Relaxed structures from a DFT study of interstitial O near the interface of monoclinic HfO2(001) on amorphous SiO2

They can include metastable forms and reference structures, such as a clean host or a free molecule. Learned potentials proposed many of the starting structures, and made any amorphous part.

A periodic cell (Hf50O179Si39), relaxed in r2SCAN:
268
Lattice="11.4649 0 0 0.1224 11.5557 0 0 0 26.6217" pbc="T T T"
O 10.487 1.851 0.121
O 0.531 4.091 0.071
O 2.887 8.649 0.117
O 7.942 8.844 0.131
O 3.446 11.327 0.099
O 1.173 6.742 0.225
O 6.159 4.166 0.307
O 2.784 2.304 0.525
O 0.594 9.324 0.532
O 7.453 0.259 0.648
O 9.652 5.313 0.553
Hf 5.68 11.411 0.699
O 5.463 7.013 0.793
Hf 3.549 6.788 0.985
Hf 10.002 9.03 0.996
Hf 0.782 2.249 1.234
Hf 7.761 4.506 1.252
Hf 9.127 0.8 1.419
Hf 4.734 3.199 1.387
Hf 0.142 5.598 1.603
Hf 2.415 10.113 1.567
Hf 6.834 7.998 1.699
O 1.195 0.327 1.786
O 8.312 2.702 1.817
O 3.62 4.9 1.765
O 5.865 9.737 1.905
O 10.644 7.372 2.024
O 5.487 1.463 2.373
O 10.141 10.706 2.42
O 7.766 6.178 2.485
O 0.928 3.788 2.559
O 3.305 8.375 2.592
O 8.626 8.686 2.745
O 10.822 1.769 2.752
O 6.304 4.042 2.83
O 1.704 6.293 2.829
O 3.876 10.987 2.782
O 3.564 2.868 3.247
O 8.162 0.581 3.315
O 10.356 5.143 3.265
O 1.261 9.755 3.291
O 5.911 7.601 3.525
Hf 0.222 0.021 3.664
Hf 7.16 2.32 3.7
Hf 2.643 4.634 3.708
Hf 9.512 6.991 3.736
Hf 4.853 9.368 3.762
Hf 4 1.069 4.038
Hf 1.792 7.952 4.148
Hf 8.683 10.317 4.117
Hf 10.878 3.372 4.172
Hf 6.341 5.704 4.191
O 1.956 0.807 4.41
O 8.871 3.083 4.502
O 4.34 5.42 4.485
O 6.67 10.053 4.471
O 11.248 7.576 4.586
O 5.891 1.33 5.054
O 1.333 3.659 5.114
O 8.246 5.945 5.143
O 10.567 10.567 5.062
O 3.672 8.265 5.182
O 11.164 1.483 5.337
O 6.615 3.8 5.389
O 2.084 6.105 5.428
O 8.971 8.404 5.401
O 4.39 10.743 5.359
O 3.619 2.062 5.916
O 1.387 8.993 5.938
O 10.526 4.378 6.006
O 8.3 11.284 5.964
O 5.985 6.603 6.08
Hf 1.616 1.751 6.273
Hf 6.297 10.967 6.313
Hf 8.495 4.068 6.365
Hf 3.953 6.389 6.392
Hf 10.874 8.651 6.362
Hf 9.919 0.441 6.721
Hf 5.341 2.769 6.724
Hf 0.804 5.104 6.795
Hf 7.728 7.359 6.82
Hf 3.133 9.672 6.765
O 2.166 11.466 7.044
O 8.918 2.215 7.087
O 4.396 4.554 7.135
O 6.73 9.133 7.112
O 11.35 6.888 7.259
O 6.245 1.062 7.685
O 1.718 3.387 7.711
O 10.911 10.305 7.658
O 8.616 5.66 7.804
O 4.037 7.979 7.794
O 0.14 1.343 7.927
O 4.805 10.544 7.95
O 7.021 3.653 7.994
O 2.483 5.95 8.053
O 9.385 8.213 8.072
O 2.035 9.324 8.528
O 8.886 0.118 8.569
O 4.323 2.453 8.563
O 11.237 4.762 8.666
O 6.705 7.062 8.713
Hf 7.847 1.844 8.898
Hf 1.104 11.134 8.876
Hf 3.401 4.258 8.985
Hf 5.694 8.831 8.97
Hf 10.286 6.562 9.107
Hf 4.701 0.61 9.33
Hf 0.361 2.943 9.322
Hf 7.141 5.223 9.449
Hf 9.417 9.842 9.411
Hf 2.535 7.582 9.49
O 9.674 2.76 9.575
O 2.715 0.269 9.693
O 7.418 9.578 9.732
O 5.133 4.939 9.865
O 0.563 7.165 9.975
O 11.303 10.187 10.226
O 6.599 0.832 10.282
O 2.125 3.215 10.312
O 9.008 5.452 10.447
O 4.473 7.744 10.43
O 0.483 1.101 10.481
O 7.328 3.351 10.533
O 5.149 10.235 10.536
O 9.318 1.779 10.621
O 2.862 5.632 10.646
O 9.752 7.984 10.787
O 4.354 1.619 11.114
O 2.163 8.867 11.132
O 9.02 10.83 11.248
O 11.288 3.797 11.271
Hf 2.331 1.193 11.575
Hf 9.24 3.727 11.613
O 6.753 6.103 11.551
Hf 7.084 10.467 11.637
Hf 4.746 5.93 11.661
Hf 10.611 0.206 11.774
Hf 6.187 2.205 11.825
Hf 0.187 8.339 11.775
Hf 1.588 4.598 12.044
Hf 3.91 9.451 11.961
Hf 8.434 7.05 12.406
O 7.475 8.728 12.374
O 3.102 11.14 12.376
O 5.057 3.845 12.527
O 1.498 6.886 12.57
O 2.563 2.89 12.85
O 11.226 10.055 12.756
O 7.239 0.684 12.915
O 0.766 0.619 13.023
O 7.725 3.058 13.039
O 4.041 7.674 13.049
O 9.743 1.527 13.121
O 9.404 5.001 13.117
O 5.515 10.498 13.108
O 10.525 7.156 13.231
O 3.303 5.36 13.258
O 4.792 1.581 13.645
Si 4.018 3.087 13.562
Si 2.736 6.846 13.616
Si 8.28 1.688 13.746
O 0.5 4.82 13.654
Si 10.638 5.652 13.977
O 1.632 9.511 14.138
Si 0.703 10.954 14.147
Si 5.029 0.02 14.266
O 8.065 6.91 14.376
O 3.929 10.909 15.032
O 10.734 10.853 14.996
O 3.872 3.52 15.067
O 2.306 7.224 15.131
O 1.414 0.15 15.421
O 6.099 0.225 15.445
O 8.112 1.728 15.36
Si 1.594 8.637 15.524
O 10.475 5.442 15.574
O 8.917 9.037 15.678
Si 8.164 7.598 15.817
O 11.501 8.516 15.924
Si 10.35 9.682 16.025
Si 2.786 11.029 16.156
Si 6.817 1.375 16.308
O 6.685 7.801 16.415
O 5.898 2.703 16.531
Si 4.518 3.565 16.533
O 2.407 9.502 16.629
O 4.72 5.135 16.833
O 8.916 6.771 17.023
Si 10.218 5.828 17.125
O 3.238 0.314 17.4
O 3.395 2.963 17.516
O 10.326 10.272 17.517
O 11.508 6.615 17.707
O 4.492 7.699 17.668
O 7.157 0.757 17.763
Si 6.005 8.3 17.777
O 6.248 9.887 17.85
Si 4.125 6.141 17.959
O 2.542 5.968 18.114
O 10.015 4.609 18.219
Si 2.969 1.625 18.303
O 1.412 1.651 18.703
Si 7.002 11.02 18.73
Si 1.158 6.344 18.837
Si 10.059 10.51 19.077
O 6.589 7.699 19.183
O 4.884 5.689 19.315
O 8.45 10.574 19.325
O 10.677 0.316 19.519
O 3.938 1.575 19.578
Si 10.683 4.332 19.704
O 1.363 7.665 19.724
O 0.635 5.121 19.757
Si 0.325 1.421 19.883
O 10.742 9.312 19.937
O 5.96 11.302 19.935
O 10.959 2.787 20.038
Si 6.087 6.449 20.074
O 7.332 5.467 20.324
Si 0.723 8.886 20.537
O 1.797 10.111 20.484
Si 4.79 0.741 20.654
O 9.752 4.858 20.923
O 1.155 0.988 21.23
O 5.762 1.759 21.435
Si 8.286 5.011 21.547
O 5.457 6.855 21.523
Si 2.179 11.231 21.609
O 3.782 11.544 21.576
O 5.182 4.223 21.999
O 7.703 3.587 22.126
O 0.535 8.47 22.096
Si 6.196 3.005 22.34
Si 5.018 5.725 22.595
O 8.274 6.174 22.705
O 3.529 5.862 23.146
O 1.709 10.608 23.055
Si 0.744 9.331 23.443
O 6.023 2.445 23.862
O 5.989 5.83 23.888
Si 7.387 6.596 24.012
O 10.775 9.809 23.996
O 10.119 0.705 24.348
O 7.117 8.162 24.277
O 11.225 2.993 24.432
O 1.711 4.672 24.385
O 8.275 10.415 24.522
O 3.512 1.433 24.595
Si 3.218 5.179 24.59
O 1.345 8.402 24.621
O 10.713 5.513 24.776
Si 9.802 10.771 24.828
Si 4.799 2.424 24.895
O 4.146 3.891 24.945
Si 0.329 4.364 25.082
Si 11.083 1.619 25.221
O 8.146 6.022 25.334
Si 7.271 9.411 25.315
O 1.117 1.077 25.688
O 5.939 10.196 25.739
O 3.451 6.214 25.751
Si 9.689 6.224 25.799
Si 2.752 1.098 25.989
O 10.139 7.735 26.026
Si 1.387 8.225 26.218
O 5.221 1.829 26.367
O 9.97 10.78 26.448

A periodic cell (Hf50O179Si39), relaxed in r2SCAN:
268
Lattice="11.4649 0 0 0.1224 11.5557 0 0 0 26.6217" pbc="T T T"
O 10.5 1.85 0.108
O 0.527 4.093 0.064
O 2.901 8.653 0.114
O 7.956 8.839 0.109
O 3.46 11.337 0.085
O 1.183 6.745 0.235
O 6.192 4.173 0.305
O 2.799 2.314 0.513
O 9.662 5.334 0.521
O 0.609 9.332 0.531
O 7.472 0.277 0.617
Hf 5.703 11.419 0.675
O 5.473 7.031 0.777
Hf 3.562 6.799 0.994
Hf 10.016 9.038 0.988
Hf 0.795 2.259 1.219
Hf 7.792 4.517 1.25
Hf 9.143 0.807 1.403
Hf 4.757 3.209 1.377
Hf 0.148 5.602 1.592
Hf 2.433 10.126 1.556
Hf 6.848 8.009 1.682
O 1.21 0.337 1.769
O 8.342 2.715 1.819
O 3.646 4.91 1.764
O 5.89 9.757 1.896
O 10.658 7.381 2.018
O 5.504 1.475 2.361
O 10.157 10.718 2.409
O 0.941 3.801 2.545
O 7.777 6.196 2.47
O 3.322 8.39 2.585
O 10.836 1.78 2.733
O 8.641 8.7 2.737
O 6.329 4.052 2.83
O 1.718 6.303 2.817
O 3.889 10.999 2.775
O 3.583 2.884 3.233
O 10.34 5.142 3.233
O 8.162 0.585 3.283
O 1.275 9.769 3.279
O 5.922 7.617 3.506
Hf 0.243 0.039 3.651
Hf 7.181 2.329 3.69
Hf 2.661 4.649 3.696
Hf 9.528 7.006 3.725
Hf 4.877 9.389 3.75
Hf 4.012 1.088 4.025
Hf 1.806 7.966 4.131
Hf 8.706 10.339 4.105
Hf 10.891 3.385 4.153
Hf 6.356 5.724 4.177
O 1.971 0.835 4.391
O 8.889 3.057 4.53
O 4.357 5.439 4.472
O 6.696 10.058 4.474
O 11.263 7.58 4.584
O 5.903 1.357 5.038
O 1.34 3.677 5.09
O 8.258 5.969 5.123
O 10.585 10.588 5.05
O 3.686 8.289 5.161
O 11.178 1.505 5.311
O 4.417 10.766 5.348
O 6.641 3.829 5.394
O 2.101 6.123 5.411
O 8.995 8.431 5.4
O 3.635 2.086 5.905
O 1.405 9.011 5.919
O 8.318 11.369 5.925
O 10.535 4.443 5.952
O 5.998 6.647 6.058
Hf 1.624 1.788 6.261
Hf 6.326 11.006 6.301
Hf 8.52 4.105 6.356
Hf 3.966 6.417 6.373
Hf 10.898 8.671 6.357
Hf 9.949 0.463 6.711
Hf 5.358 2.795 6.712
Hf 3.154 9.694 6.738
Hf 0.806 5.128 6.774
Hf 7.737 7.397 6.802
O 2.174 11.483 7.005
O 4.402 4.584 7.117
O 6.789 9.192 7.134
O 9.062 2.308 7.189
O 11.378 6.93 7.277
O 10.927 10.33 7.638
O 6.273 1.101 7.662
O 1.683 3.421 7.684
O 8.615 5.71 7.769
O 4.055 8.009 7.765
O 0.142 1.355 7.877
O 4.837 10.568 7.934
O 7.07 3.672 7.999
O 2.48 5.986 8.031
O 9.395 8.238 8.094
O 8.866 0.115 8.54
O 4.336 2.495 8.538
O 2.044 9.34 8.499
O 11.177 4.783 8.612
O 6.708 7.101 8.685
Hf 1.139 11.162 8.83
Hf 7.967 1.922 8.927
Hf 3.38 4.283 8.949
Hf 5.704 8.87 8.964
Hf 10.301 6.591 9.118
Hf 4.78 0.653 9.273
Hf 0.201 2.959 9.319
Hf 7.174 5.273 9.417
Hf 9.395 9.871 9.409
Hf 2.53 7.61 9.464
O 2.792 0.296 9.603
O 5.16 4.976 9.821
O 7.413 9.562 9.813
O 9.706 2.33 10.017
O 0.555 7.209 10.02
O 2.049 3.259 10.238
O 11.273 10.226 10.213
O 6.664 0.902 10.264
O 0.56 1.08 10.337
O 9.036 5.436 10.379
O 4.453 7.815 10.379
O 7.419 3.375 10.536
O 2.884 5.666 10.595
O 5.16 10.308 10.553
O 9.764 8.042 10.862
O 4.402 1.679 11.05
O 2.134 8.93 11.096
O 11.283 3.938 11.212
O 8.987 10.971 11.206
Hf 2.392 1.323 11.424
O 6.795 6.238 11.496
Hf 10.608 0.332 11.61
Hf 9.261 3.722 11.626
Hf 4.785 6.011 11.58
Hf 7.063 10.531 11.675
Hf 6.183 2.285 11.796
Hf 0.218 8.43 11.805
Hf 3.842 9.589 11.938
Hf 1.581 4.659 11.977
O 2.886 11.221 12.331
O 5.125 3.995 12.421
O 1.525 6.919 12.523
Hf 8.436 7.136 12.461
O 7.531 8.866 12.517
O 0.663 1.281 12.659
O 11.391 10.374 12.724
O 2.646 3.025 12.753
O 7.207 0.75 12.896
O 9.628 1.731 12.872
O 4.03 7.777 12.982
O 7.653 3.174 13.078
O 9.459 5.099 13.062
O 5.34 10.658 13.137
O 3.375 5.409 13.185
O 10.563 7.266 13.313
Si 4.056 3.338 13.496
O 4.863 1.811 13.57
O 0.542 4.879 13.627
Si 2.779 6.88 13.554
Si 8.227 1.781 13.696
O 0.759 0.854 14.018
Si 10.686 5.713 13.967
O 1.529 9.375 14.13
Si 4.892 0.262 14.234
Si 0.533 10.778 14.342
O 7.996 6.858 14.388
O 3.491 0.052 14.966
O 3.951 3.692 15.028
O 10.536 10.364 14.998
O 2.408 7.145 15.097
O 8.099 1.706 15.309
O 5.986 0.275 15.415
O 10.519 5.457 15.56
Si 1.822 8.592 15.555
Si 8.113 7.264 15.934
O 1.216 11.19 15.88
O 9.199 8.443 16.114
Si 2.773 11.033 16.218
Si 6.792 1.378 16.269
O 0.408 8.495 16.309
O 2.973 9.416 16.342
Si 10.486 9.375 16.27
O 5.899 2.719 16.526
Si 4.5 3.556 16.529
O 6.67 7.724 16.463
O 4.661 5.083 17
O 8.579 6.11 17.008
Si 10.091 5.554 17.126
O 3.336 2.829 17.375
O 3.146 0.191 17.57
O 10.342 10.212 17.625
O 7.155 0.718 17.695
O 4.44 7.671 17.679
O 11.175 6.539 17.834
Si 5.953 8.261 17.79
O 6.234 9.848 17.831
O 2.374 6.041 18.019
Si 3.983 6.15 18.013
O 10.098 4.267 18.153
Si 2.916 1.601 18.328
Si 6.972 11.009 18.689
O 1.366 1.695 18.756
Si 0.987 6.325 18.808
O 6.504 7.676 19.213
Si 10.015 10.509 19.158
O 8.401 10.591 19.344
O 4.648 5.773 19.443
O 10.643 0.32 19.564
O 3.902 1.656 19.595
Si 10.675 4.226 19.702
O 0.608 5.053 19.736
O 1.204 7.647 19.686
O 5.906 11.341 19.854
Si 0.311 1.393 19.952
Si 5.965 6.444 20.105
O 10.65 9.338 20.087
O 10.96 2.744 20.236
O 7.184 5.408 20.284
O 1.766 10.048 20.489
Si 4.759 0.76 20.624
Si 0.655 8.856 20.574
O 9.657 4.877 20.781
O 1.161 0.92 21.265
O 5.735 1.746 21.438
Si 8.214 5 21.465
O 3.78 11.501 21.524
O 5.45 6.869 21.589
Si 2.188 11.163 21.605
O 5.166 4.218 22.031
O 7.689 3.569 22.079
O 0.544 8.404 22.127
Si 6.187 2.994 22.331
Si 5.013 5.718 22.638
O 8.227 6.168 22.62
O 1.755 10.542 23.06
O 3.524 5.86 23.179
Si 0.764 9.29 23.456
O 6.046 2.437 23.858
O 6 5.819 23.918
Si 7.397 6.598 23.964
O 10.805 9.801 23.999
O 7.129 8.165 24.241
O 10.139 0.697 24.331
O 11.198 3.004 24.424
O 1.738 4.607 24.394
O 8.298 10.408 24.504
O 3.533 1.44 24.586
Si 3.225 5.16 24.614
O 1.359 8.364 24.632
O 10.765 5.545 24.758
Si 9.823 10.765 24.817
Si 4.823 2.422 24.892
O 4.182 3.893 24.966
Si 0.336 4.36 25.072
Si 11.089 1.623 25.206
O 8.196 6.036 25.262
Si 7.288 9.405 25.29
O 1.133 1.098 25.668
O 5.96 10.196 25.721
O 3.44 6.199 25.771
Si 9.719 6.245 25.766
Si 2.766 1.109 25.977
O 10.167 7.754 26.013
Si 1.399 8.223 26.227
O 5.244 1.831 26.362
O 9.984 10.783 26.438

A periodic cell (Hf50O179Si39, charge -2), relaxed in r2SCAN:
268
Lattice="11.4649 0 0 0.1224 11.5557 0 0 0 26.6217" pbc="T T T"
O 10.499 1.834 0.099
O 0.532 4.087 0.053
O 2.875 8.653 0.105
O 7.928 8.839 0.111
O 3.454 11.326 0.086
O 1.167 6.736 0.205
O 6.143 4.177 0.29
O 2.767 2.301 0.501
O 9.636 5.298 0.526
O 0.577 9.314 0.524
O 7.449 0.248 0.617
Hf 5.671 11.411 0.706
O 5.44 7.018 0.763
Hf 3.53 6.785 0.976
Hf 9.982 9.021 0.989
Hf 0.775 2.235 1.234
Hf 7.746 4.495 1.242
Hf 9.116 0.792 1.41
Hf 4.724 3.201 1.397
Hf 0.126 5.587 1.597
Hf 2.402 10.105 1.57
O 3.598 4.897 1.74
Hf 6.808 7.992 1.691
O 1.191 0.321 1.774
O 8.3 2.688 1.784
O 5.84 9.733 1.882
O 10.619 7.356 1.992
O 5.463 1.442 2.348
O 10.123 10.689 2.392
O 0.905 3.773 2.546
O 7.736 6.168 2.455
O 3.283 8.354 2.573
O 10.805 1.746 2.737
O 8.604 8.672 2.719
O 6.282 4.018 2.808
O 1.677 6.276 2.814
O 3.853 10.97 2.779
O 3.539 2.858 3.229
O 10.328 5.125 3.23
O 8.139 0.566 3.281
O 1.243 9.744 3.276
O 5.881 7.588 3.5
Hf 0.203 0.01 3.673
Hf 7.132 2.3 3.694
Hf 2.606 4.622 3.719
Hf 9.485 6.978 3.723
Hf 4.824 9.358 3.771
Hf 3.958 1.058 4.047
Hf 8.654 10.305 4.114
Hf 10.853 3.356 4.171
Hf 6.307 5.689 4.185
Hf 1.768 7.936 4.154
O 1.925 0.782 4.413
O 6.64 10.043 4.442
O 8.843 3.058 4.472
O 4.311 5.395 4.463
O 11.219 7.566 4.554
O 5.854 1.324 5.016
O 10.542 10.56 5.046
O 1.308 3.643 5.102
O 8.215 5.936 5.103
O 3.641 8.261 5.166
O 11.145 1.479 5.337
O 6.588 3.785 5.365
O 2.059 6.086 5.409
O 8.942 8.394 5.364
O 4.361 10.737 5.353
O 3.579 2.041 5.904
O 1.35 8.975 5.924
O 8.266 11.283 5.923
O 10.485 4.378 5.951
O 5.946 6.578 6.048
Hf 1.576 1.723 6.325
Hf 6.262 10.958 6.317
Hf 8.462 4.054 6.351
Hf 3.914 6.356 6.399
Hf 10.837 8.615 6.363
Hf 9.893 0.417 6.73
Hf 5.305 2.75 6.726
Hf 0.763 5.053 6.812
Hf 7.693 7.345 6.805
Hf 3.084 9.665 6.787
O 8.925 2.221 7.071
O 4.351 4.529 7.132
O 6.689 9.114 7.076
O 2.121 11.45 7.067
O 11.318 6.855 7.215
O 6.183 1.045 7.626
O 1.643 3.332 7.717
O 8.561 5.639 7.748
O 10.872 10.265 7.657
O 3.987 7.947 7.767
O 4.766 10.513 7.944
O 0.07 1.277 7.962
O 6.992 3.624 7.968
O 2.437 5.9 8.039
O 9.344 8.175 8.019
O 8.824 0.091 8.5
O 4.259 2.428 8.537
O 1.994 9.301 8.525
O 11.15 4.705 8.595
O 6.65 7.03 8.664
Hf 7.893 1.877 8.897
Hf 3.3 4.198 9
Hf 5.665 8.809 8.961
Hf 1.025 11.109 8.966
Hf 10.229 6.509 9.089
Hf 4.664 0.604 9.324
Hf 0.131 2.884 9.421
Hf 7.088 5.204 9.44
Hf 9.404 9.832 9.379
Hf 2.492 7.552 9.475
O 2.662 0.233 9.694
O 7.39 9.528 9.688
O 9.594 2.539 9.77
O 5.069 4.877 9.861
O 0.537 7.068 9.913
O 6.568 0.862 10.195
O 11.278 10.03 10.241
O 2.022 3.163 10.321
O 8.926 5.461 10.377
O 4.449 7.718 10.387
O 7.304 3.32 10.506
O 5.141 10.231 10.522
O 0.383 0.987 10.607
O 2.813 5.602 10.653
O 9.692 7.927 10.727
O 4.28 1.586 11.095
O 2.144 8.792 11.118
O 8.97 10.947 11.05
O 11.242 3.967 11.209
O 6.692 6.077 11.521
Hf 2.244 1.169 11.57
Hf 9.156 3.601 11.616
Hf 7.076 10.457 11.606
Hf 4.696 5.889 11.655
Hf 0.129 8.249 11.725
Hf 6.144 2.209 11.799
Hf 3.885 9.446 11.922
Hf 1.531 4.579 12.044
Hf 10.592 11.488 12.158
Hf 8.419 7.006 12.339
O 7.504 8.72 12.322
O 3.022 11.103 12.36
O 4.984 3.814 12.538
O 9.768 1.941 12.58
O 1.462 6.895 12.655
O 7.062 0.67 12.764
O 2.5 2.866 12.861
O 11.148 9.735 12.85
O 7.658 2.913 13.002
O 4.049 7.665 12.993
O 9.272 4.959 13.078
O 5.465 10.423 13.109
O 0.74 0.636 13.239
O 10.467 7.035 13.151
O 3.277 5.371 13.289
Si 8.431 1.434 13.588
Si 3.963 3.021 13.56
Si 2.751 6.871 13.62
O 4.688 1.512 13.66
O 0.429 4.744 13.655
O 9.294 11.515 13.672
Si 10.539 5.551 13.914
O 8.067 6.935 14.345
O 1.785 9.82 14.338
Si 5.237 11.547 14.256
Si 1.028 11.291 14.557
O 3.841 3.493 15.063
O 2.454 7.393 15.132
O 8.242 1.833 15.232
O 4.161 10.845 15.23
O 6.263 0.28 15.339
O 11.135 10.992 15.397
O 10.356 5.33 15.52
O 9.11 9.067 15.5
Si 1.728 8.777 15.586
O 1.841 0.491 15.677
Si 8.283 7.678 15.734
O 0.181 8.514 15.944
Si 10.492 9.671 16.05
Si 6.979 1.464 16.16
O 5.998 2.765 16.416
O 6.837 7.94 16.403
Si 3.074 11.087 16.373
Si 4.606 3.589 16.462
O 4.756 5.178 16.738
O 2.472 9.614 16.786
Si 10.235 5.806 17.048
O 9.036 6.88 16.977
O 3.559 2.993 17.537
O 0.165 6.471 17.534
O 4.619 7.733 17.627
O 10.247 10.017 17.605
O 3.532 0.313 17.664
O 7.244 0.844 17.658
Si 6.123 8.365 17.761
Si 4.225 6.177 17.895
O 6.316 9.955 17.871
O 9.99 4.657 18.223
O 2.65 6.047 18.156
Si 3.119 1.709 18.386
O 1.53 1.707 18.664
Si 7.045 11.162 18.666
Si 1.191 6.342 18.756
Si 10.056 10.541 19.092
O 5.019 5.682 19.219
O 6.679 7.736 19.176
O 10.777 0.344 19.324
O 8.464 10.749 19.364
O 1.22 7.701 19.614
Si 10.712 4.349 19.67
O 0.669 5.134 19.704
Si 0.394 1.439 19.787
O 3.954 1.809 19.757
O 5.961 11.476 19.83
O 11.011 2.796 19.967
Si 6.166 6.465 20.03
O 10.697 9.436 20.102
O 7.408 5.487 20.318
Si 0.7 8.899 20.533
O 1.829 10.075 20.456
Si 4.818 0.819 20.684
O 9.811 4.839 20.934
O 1.172 0.963 21.155
O 5.47 6.838 21.463
O 3.805 11.53 21.526
O 5.825 1.712 21.569
Si 8.343 5.025 21.55
Si 2.2 11.216 21.56
O 5.216 4.208 21.971
O 7.744 3.612 22.143
O 0.598 8.431 22.087
Si 6.243 3.022 22.387
Si 5.034 5.717 22.548
O 8.313 6.201 22.693
O 1.72 10.608 23.011
O 3.546 5.854 23.103
Si 0.76 9.329 23.42
O 6.009 5.835 23.835
O 6.071 2.527 23.928
O 10.78 9.812 23.938
Si 7.398 6.612 23.99
O 10.128 0.699 24.325
O 7.107 8.172 24.254
O 11.255 2.979 24.415
O 1.7 4.71 24.356
O 8.28 10.406 24.492
O 3.538 1.445 24.586
Si 3.212 5.205 24.564
O 1.347 8.418 24.614
O 10.696 5.492 24.756
Si 9.809 10.76 24.8
Si 4.806 2.455 24.914
O 4.124 3.909 24.927
Si 0.331 4.361 25.069
Si 11.1 1.603 25.204
O 8.138 6.026 25.31
Si 7.266 9.42 25.302
O 1.131 1.041 25.645
O 3.446 6.25 25.711
O 5.936 10.211 25.711
Si 9.681 6.216 25.783
Si 2.76 1.093 25.974
O 10.132 7.729 25.995
Si 1.377 8.224 26.213
O 5.213 1.845 26.376
O 9.976 10.76 26.413
